Simulation summary

We ran r2SCAN+U and HSE06 on Zr<sub>9</sub>VO<sub>20</sub> (No. 1) (remark: signs depend on the cell's orientation) and found that its piezoelectric modulus d<sub>11</sub> is 0.7 pC/N, its piezoelectric modulus d<sub>12</sub> is -0.2 pC/N, its piezoelectric modulus d<sub>13</sub> is -2.3 pC/N, its piezoelectric modulus d<sub>14</sub> is 1.4 pC/N, its piezoelectric modulus d<sub>15</sub> is 8.4 pC/N and its piezoelectric modulus d<sub>16</sub> is -0.8 pC/N.